ωB97X-D3(BJ) run on transition structure for RhH2F(CO)3 formation from RhH(CO)3 and HF by gas-phase oxidative addition, singlet reaction channel finished: F-H distance (breaking bond) = 1.42 Å, Mayer bond order of the scissile fluorine–hydrogen bond = 0.25, length of the forming Rh–F bond = 2.16 Å, Mayer bond order of the developing rhodium–fluorine bond = 0.41, length of the forming Rh–H bond = 1.61 Å, Mayer bond order of the developing rhodium–hydrogen bond = 0.58